## Pt3CaO6 in Cmmm, no. 65
LAK results
remark: doubtful: it includes the strain energy of another functional's geometry
formation energy per atom: -1.37 eV/atom